compound, space group, method, lowest optical phonon at the zone centre (negative if imaginary) [cm⁻¹]
Ti2Ir2Co2ZnGa, P-4m2, DFT (PBEsol), 88.90
Al2W2O7, C2/m, DFT (PBEsol), -177.8